## PrRhIn(10-10) (P-62m)
r2SCAN results
electron work function: 2.93 eV

## V2OsC(10-10) (P6_3/mmc)
r2SCAN results
electron work function: 4.76 eV

## Hf6FeGa2(10-10) (P-62m)
r2SCAN results
electron work function: 3.91 eV

## La2PtGe3 (P6/mmm), (20-21) surface
r2SCAN results
electron work function: 3.53 eV

## PbSc3N2 (P63/mmc), (10-12) surface
r2SCAN+rVV10 results
electron work function: 3.21 eV

## TiMn2B4(110) (Immm)
r2SCAN results
electron work function: 4.57 eV

## Ni3P (I-4), (110) surface, no spin
r2SCAN results
electron work function: 4.82 eV

## Ni2Ga (P63/mmc), (10-12) surface, no spin
r2SCAN results
electron work function: 4.79 eV

## Zr9S2(112) (I4_1/amd)
r2SCAN results
electron work function: 3.61 eV

## Pd3Te4(20-1) (C2/m)
r2SCAN+rVV10 results
electron work function: 4.89 eV

## ZrNiSi2(110) (Cmcm), spin-paired calculation
r2SCAN results
electron work function: 3.73 eV

## TaCo2B2(103) (I4/mmm), spin-paired calculation
r2SCAN results
electron work function: 4.69 eV

## CrGa4(110) (Pnnm)
r2SCAN results
electron work function: 4.37 eV

## Ta2V3B6(131) (Cmmm)
r2SCAN results
electron work function: 4.45 eV

## Ta6Mo5Fe(123) (Immm)
r2SCAN results
electron work function: 4.63 eV

## Ti3Si(0001) (P6_3/mmc)
r2SCAN results
electron work function: 4.34 eV

## RhCu8(411) (I4/mmm)
PBEsol results
electron work function: 4.77 eV

## Y10NiAl3(21-30) (P6_3/mmc)
r2SCAN results
electron work function: 3.35 eV

## Co8N(111) (Fm-3m)
r2SCAN results
electron work function: 5.17 eV

## Ni3PtSi4(210) (P2_1/m), spin-paired calculation
r2SCAN results
electron work function: 5.19 eV

## Ni3Rh4(107) (I4/mmm)
r2SCAN results
electron work function: 4.95 eV

## BaSrMo2O6(110) (Fm-3m)
r2SCAN results
electron work function: 3.67 eV

## CsCl-type TiOs(211)
r2SCAN results
electron work function: 3.81 eV

## Fe10AlB3(100) (Fm-3m)
r2SCAN results
electron work function: 4.41 eV

## Sm2Ir3Ge5(021) (Ibam)
r2SCAN results
electron work function: 4.19 eV

## Nb4AlC2(0001) (P6_3/mmc)
PBEsol results
electron work function: 4.66 eV

## Ba3Ga2Al3(0001) (P6_3/mmc)
r2SCAN results
electron work function: 2.33 eV

## TiVGeC(10-12) (P-3m1)
r2SCAN results
electron work function: 3.46 eV

## HfTi2MnCo8 (R3m), (11-20) surface
r2SCAN results
electron work function: 4.20 eV

## Li2PtIn8(101) (P4/mmm)
r2SCAN results
electron work function: 3.98 eV

## CaNi5 (P6/mmm), (20-21) surface
r2SCAN results
electron work function: 3.73 eV

## L10 CuAu(201) (P4/mmm)
r2SCAN results
electron work function: 4.83 eV